Sn2TiTe6 in C2/m
functional: rVV10
mean distance between the tellurium site and the 3 closest atoms: 2.987 Å

ZrSnPtTe<sub>6</sub> in Cm
functional: r2SCAN+D3(BJ)
mean distance between the tellurium site and the 3 closest atoms: 2.856 Å

Bi4Te4I3Cl in Cm
functional: r2SCAN+D3(BJ)
mean distance between the tellurium site and the 3 closest atoms: 3.032 Å